Calculations on BiInO4 (space group P2/c) with HSE06+SOC yield an undoped Seebeck coefficient at 900 K of -548 μV/K.
With r2SCAN+rVV10, we obtain for Br4Cl3K8 (space group C2/m) an energy above the convex hull of 34 meV/atom, an atomization energy per atom of 3.09 eV/atom and a mass per unit volume of 2.31 g/cc.
Calculations on Tm on La's site in SrLaMgTaO6 (space group Pc) (in the growth that favours it most) with r2SCAN with HSE06 band edges (remark: further charges may be stable) yield a defect formation energy ΔH_D,q (q = 0, E_F = E_V) of 0.64 eV.
With r2SCAN, we obtain for NbTiZr (space group I212121) a Ti quadrupolar coupling constant C_Q (absolute value) of 15.4 MHz, a highest ν_NQR(Ti) of 3.06 MHz, an EFG tensor eigenvalue V_zz for Nb of 14.6 ×10²¹ V/m², a (V_xx − V_yy)/V_zz at the Nb site of 0.46, a Nb quadrupolar coupling constant C_Q (absolute value) of 113 MHz and a highest ν_NQR(Nb) of 18.5 MHz.
With r2SCAN, we obtain for Cu2HgS2Se2Si (space group C2) an rms vibrational amplitude of Cu in the a direction at 298 K of 0.133 Å, an rms displacement of Cu along the b axis at 298 K of 0.131 Å, a 298 K rms displacement ⟨u_c²⟩^(1/2) of copper atoms of 0.132 Å, an rms vibrational amplitude of Hg in the a direction at 298 K of 0.147 Å, an rms displacement of Hg along the b axis at 298 K of 0.139 Å and a 298 K rms displacement ⟨u_c²⟩^(1/2) of mercury atoms of 0.140 Å.
Calculations on CoFePt2 (space group I4/mmm) with r2SCAN+SOC yield a Fe orbital moment for magnetization along the c axis of 0.069 μ_B, a Pt orbital moment for magnetization along the c axis of 0.073 μ_B, an orbital magnetic moment of iron with spins along the a axis of 0.085 μ_B, an orbital magnetic moment of cobalt with spins along the a axis of 0.072 μ_B and an orbital magnetic moment of platinum with spins along the a axis of 0.078 μ_B.
With r2SCAN with HSE06 band edges, we obtain for F on O's site in HgCdO2 (space group R-3m) (remark: further charges may be stable) a (0/1+) charge transition level below the CBM of 0.20 eV.
With r2SCAN+SOC, we obtain for FeSb2Sc6 (space group P-62m) a Fe orbital moment for magnetization along the c axis of 0.043 μ_B and an orbital magnetic moment of iron with spins along the a axis of 0.043 μ_B.